First-principles data

compound; case; functional; remark; molecular adsorption energy (negative if bound) [eV]
clean (110) facet of W; "(tert-butylimido)tris(dimethylamido)tantalum adsorbed on a full inhibitor layer of butanethiol (bound by BuSH → C4H9* + S* + ½ H2; 2.7 per nm²), less one molecule per cell,, 1.48 nm² supercell"; optB88-vdW//r2SCAN+rVV10; "not checked against measurements; the inhibitors move aside, over an unknown barrier"; -1.00
amorphous Si₃N₄ surface with 4.3 NH₂ nm⁻² and 4.3 NH nm⁻²; "bis(cyclopentadienyl)ruthenium adsorbed on a full inhibitor layer of acetic acid (bound by AcOH + NH2* → C2H3O2* + NH3; 4.3 per nm²), less one molecule per cell,, 1.16 nm² supercell"; optB88-vdW//r2SCAN+rVV10; "not checked against measurements; one patch of a glass that a learned potential made; the slab has a lower form"; -0.97
amorphous SiO2 with 4.1 OH per nm²; "bis(ethylcyclopentadienyl)ruthenium adsorbed on a full inhibitor layer of trimethoxy(phenyl)silane (bound by SiPh(OMe)3 + H* → SiC8H11O2* + CH4O; 2.1 per nm²), 1.45 nm² cell"; HSE06-D3(BJ)//r2SCAN+rVV10; "not checked against measurements; one patch of a glass that a learned potential made; the slab has a lower form"; -0.77
amorphous HfO2 with 6.7 OH per nm²; tricarbonyl(trimethylenemethane)ruthenium adsorbed, 1.19 nm² cell; r2SCAN+rVV10; "not checked against measurements; one patch of a glass that a learned potential made"; -0.86
clean (0001) facet of Ru; "bis(cyclopentadienyl)ruthenium adsorbed on a full inhibitor layer of 3-hexyne (bound by hexyne → C6H9* + ½ H2; 3.2 per nm²), less one molecule per cell,, 1.57 nm² supercell"; rev-vdW-DF2//r2SCAN+rVV10; not checked against measurements; -0.46
bare TiN(100); WF6 adsorbed, 1.16 nm² cell; r2SCAN+rVV10; not checked against measurements; -3.66
clean (110) facet of Mo; "MoO2Cl2 adsorbed on a full inhibitor layer of ethanol (bound by EtOH → C2H5O* + ½ H2; 5.9 per nm²), 1.54 nm² supercell"; rev-vdW-DF2//r2SCAN+rVV10; "not checked against measurements; it binds more strongly between the inhibitors; the adsorbed precursor is ionized, so this holds only at about one per cell"; -1.04
bare amorphous Al₂O₃ surface; MoF6 adsorbed, 1.11 nm² supercell; HSE06-D3(BJ)//r2SCAN+rVV10; "not checked against measurements; one patch of a glass that a learned potential made; the adsorbed molecule has a nearly broken bond"; -2.52